crystal	symmetry	method	VRH shear modulus G [GPa]	Young's modulus E in the Hill approximation [GPa]	largest normal-mode wavenumber at the simulation cell's Brillouin-zone center [cm⁻¹]	enthalpy of mixing ΔH_mix from the I-4m2 end members SnSi₂Ge₃ and PbSi₂Ge₃ [meV per atom]
SnPbSi₄Ge₆	C222, #21	PET-OMAD-S (machine-learned potential)	28.69	74.67	372.0	0.754